Crystal	Space group	Case	Functional	me* [m0]
HfGeSi4N8	Pm	-	DFT-PBE	0.51
Ge2PbSiN4O2	P1	-	PBEsol+D3(BJ)	0.44
r-BN	R3m	sheet, 1 layer	DFT (LDA)	0.92
Cs2Pb2I5Br	I4/mmm	-	DFT-PBE	0.18
S1 Se5 Sn3	No. 8	-	rev-vdW-DF2	0.32
Mo1 S1 Se3 W1	No. 8	two-dimensional structure, 1 layer	r²SCAN+D3(BJ)	0.43
Ge2Bi3SbTe8	Pm	-	rev-vdW-DF2	0.12
beta-PbO	-	-	rVV10	0.31
I3 S2 Sb1 Sn2	No. 36	-	rev-vdW-DF2	0.25
Na2SeO4	Fddd	-	DFT-PBE	0.55
Hf1 S1 Se1	No. 10	-	rev-vdW-DF2	0.40
SnSi2S3O3	P1	-	PBE+D3	0.52